Computed values

Crystal & Case & Theory & Remark & Al(film)–B(electrode) contacts per unit interface area [per nm²] & d_min(Al_film–B_electrode) [Å] & Average length of interfacial contacts between Al atoms of the film and B atoms of the electrode [Å] & Sc(film)–B(electrode) contacts per unit interface area [per nm²] & d_min(Sc_film–B_electrode) [Å] & Average length of interfacial contacts between Sc atoms of the film and B atoms of the electrode [Å] \\
\hline
wurtzite Al0.75Sc0.25N(0001) capacitor with B-terminated TiB2(0001) electrodes under short-circuit boundary conditions & 8 cation planes thick, ordered alloy with zigzag chains of the rarer cation, AlB2-type TiB2 strained to fit the film, abrupt single-domain model, at the interface that the polarization points toward & r²SCAN+rVV10 & not checked against measurements; the electrode is strained by up to 6.8% & 8.4 & 2.27 & 2.28 & 11.1 & 2.40 & 2.82 \\